With DFT-r2SCAN, we obtain for Sc4Al3N7 (R-3m) ((0001) in-plane biaxial strain of -2%) a strain perpendicular to the (0001) plane of 0.685 %.

Calculations on ilmenite TiFeO3 (R-3) (-1.2% biaxial strain in the (0001) plane) with DFT-PBE yield a strain perpendicular to the (0001) plane of 1.172 %.

Calculations on SnSSe (P3m1) ((0001) in-plane biaxial strain of -2.4%) with r2SCAN+D3(BJ) yield a strain perpendicular to the (0001) plane of 1.802 %.

With DFT-r2SCAN, we obtain for hexagonal lanthanum(III) oxide (P-3m1) ((0001) in-plane biaxial strain of +1.6%) a strain perpendicular to the (0001) plane of -2.062 %.

With DFT-PBE, we obtain for In5PAs2Sb2 (R3m) (+2% biaxial strain in the (0001) plane) a strain perpendicular to the (0001) plane of -1.133 %.

Calculations on Ti6SeS5 (P-6m2) ((0001) in-plane biaxial strain of +1.5%) with DFT-PBEsol yield a strain perpendicular to the (0001) plane of -0.996 %.

Calculations on LaYGeI2 (R3m) ((0001) in-plane biaxial strain of +1%) with PBE+D3(BJ) yield a strain perpendicular to the (0001) plane of -0.728 %.

Calculations on NbWSe4 (P-6m2) ((0001) in-plane biaxial strain of -3.6%) with PBE+D3(BJ) yield a strain perpendicular to the (0001) plane of 1.413 %.

With DFT-PBEsol, we obtain for Na5Cl4Br (R-3m) ((0001) in-plane biaxial strain of +1.2%) a strain perpendicular to the (0001) plane of -1.076 %.

With DFT-r2SCAN, we obtain for CaCuP (P63/mmc) (-1% biaxial strain in the (0001) plane) a strain perpendicular to the (0001) plane of 0.748 %.

With PBE+D3(BJ), we obtain for Hf2S2TeSe (P3m1) ((0001) in-plane biaxial strain of +1.2%) a strain perpendicular to the (0001) plane of -0.519 %.

With r2SCAN+rVV10, we obtain for nickel phosphorus triselenide (NiPSe3) (R3) ((0001) in-plane biaxial strain of -0.75%) a strain perpendicular to the (0001) plane of 0.344 %.

With DFT-PBEsol, we obtain for MgZnO2 (R-3m) (-2.4% biaxial strain in the (0001) plane) a strain perpendicular to the (0001) plane of 1.508 %.

Calculations on Sc4In3N7 (R-3m) ((0001) in-plane biaxial strain of +2%) with DFT-PBE yield a strain perpendicular to the (0001) plane of -0.972 %.

With DFT-PBEsol, we obtain for Ti2Zr2MoC5 (R3m) ((0001) in-plane biaxial strain of +3%) a strain perpendicular to the (0001) plane of -1.967 %.

With DFT-r2SCAN, we obtain for Ta2NbV3N6 (P-6) ((0001) in-plane biaxial strain of +3%) a strain perpendicular to the (0001) plane of -1.198 %.

With rev-vdW-DF2, we obtain for TaWSe2Te2 (P3m1) ((0001) in-plane biaxial strain of +1%) a strain perpendicular to the (0001) plane of -0.394 %.

Calculations on In3GaTe4 (P3m1) ((0001) in-plane biaxial strain of +1%) with PBE+D3(BJ) yield a strain perpendicular to the (0001) plane of -0.683 %.

With DFT-PBEsol, we obtain for CaCu5-type lanthanum pentanickel ((0001) in-plane biaxial strain of -1%) a strain perpendicular to the (0001) plane of 0.726 %.

With rev-vdW-DF2, we obtain for Mo2SeTe3 (P-6m2) ((0001) in-plane biaxial strain of -2%) a strain perpendicular to the (0001) plane of 1.031 %.

Calculations on InSc2AlO6 (R3) ((0001) in-plane biaxial strain of +1.5%) with DFT (LDA) yield a strain perpendicular to the (0001) plane of -1.345 %.

With DFT-PBEsol, we obtain for paraelectric LiNbO3 (R-3c) (+1.5% biaxial strain in the (0001) plane) a strain perpendicular to the (0001) plane of -1.069 %.

Calculations on ZrSn3S4Se4 (P3m1) (+2.4% biaxial strain in the (0001) plane) with PBE+D3(BJ) yield a strain perpendicular to the (0001) plane of -1.813 %.

With DFT-r2SCAN, we obtain for Ga2Al3PSb4 (R3m) ((0001) in-plane biaxial strain of +2%) a strain perpendicular to the (0001) plane of -0.916 %.

With DFT-PBEsol, we obtain for Cd5Sn (R32) ((0001) in-plane biaxial strain of +1%) a strain perpendicular to the (0001) plane of -0.844 %.

Calculations on In2Ga3As5 (R3m) ((0001) in-plane biaxial strain of +3%) with DFT-PBEsol yield a strain perpendicular to the (0001) plane of -1.523 %.

Calculations on MoSTe (P3m1) ((0001) in-plane biaxial strain of -1%) with PBE+D3(BJ) yield a strain perpendicular to the (0001) plane of 0.439 %.

With DFT-PBEsol, we obtain for Sc3In2N5 (R-3m) ((0001) in-plane biaxial strain of -0.8%) a strain perpendicular to the (0001) plane of 0.416 %.

With DFT-PBE, we obtain for CrFeNi2P2 (P-62m) ((0001) in-plane biaxial strain of +1.5%) a strain perpendicular to the (0001) plane of -1.207 %.

Calculations on LaBiAl2O6 (R32) (+3% biaxial strain in the (0001) plane) with DFT-PBEsol yield a strain perpendicular to the (0001) plane of -1.477 %.

With DFT-PBEsol, we obtain for K3B2Nb3O12 (P31m) ((0001) in-plane biaxial strain of +1.6%) a strain perpendicular to the (0001) plane of -1.350 %.

Calculations on ScBi2GaO6 (R-3) ((0001) in-plane biaxial strain of -3%) with DFT-PBEsol yield a strain perpendicular to the (0001) plane of 1.847 %.